DFT results

| Compound | Symmetry | Case | Theory | Average outward displacement of the defect's nearest neighbors [Å] | Maximum host-atom displacement [Å] |
|---|---|---|---|---|---|
| trigonal Co2NiSi6 | P-3m1 | neutral Co antisite on the Si site (next to 4 Co), calculated in a cell of 36 atoms | DFT (PBE) | -0.003 | 0.027 |
| trigonal Ga3Pt2 | P-3m1 | neutral Ga vacancy (6-fold site), calculated in a cell of 30 atoms | r2SCAN meta-GGA | 0.004 | 0.136 |
| K2GeF6 | P-3 | neutral F vacancy, 27-atom cell | r2SCAN meta-GGA | -0.086 | 0.169 |
| tetragonal N3Sc2Y | P4/mmm | neutral N vacancy (next to 6 Sc), calculated in a cell of 48 atoms | DFT-LDA | 0.095 | 0.117 |
| trigonal Ge2SeSnTe2 | P3m1 | neutral Sn vacancy, calculated in a cell of 24 atoms | DFT-LDA | 0.065 | 0.246 |
| Ta4N4SeS3 | I4mm | neutral S vacancy (next to 4 N, 2 S, 2 Se and 5 Ta), 24-atom cell | DFT (PBEsol) | -0.055 | 0.218 |
| trigonal Ga2InN6Sc3 | P3m1 | neutral Ga vacancy (site 1 of 2), calculated in a cell of 48 atoms | r2SCAN meta-GGA | 0.127 | 0.161 |
| trigonal Al2Ga3InP6 | P3m1 | neutral P vacancy (site 3 of 6), calculated in a cell of 36 atoms | DFT (PBE) | -0.160 | 0.237 |
| rhombohedral Al2GaInO6 | R3 | neutral In vacancy, calculated in a cell of 40 atoms | DFT (PBEsol) | 0.105 | 0.210 |
| monoclinic NbReSi4 | C2/m | neutral Nb vacancy, calculated in a cell of 36 atoms | DFT (PBE) | -0.063 | 0.087 |
| cubic PtTi3 | Pm-3n | neutral Pt antisite on the Ti site, calculated in a cell of 32 atoms | DFT (PBE) | -0.002 | 0.047 |
| cubic PtSiV6 | Pm-3 | neutral Pt vacancy, calculated in a cell of 32 atoms | DFT (PBE) | -0.048 | 0.056 |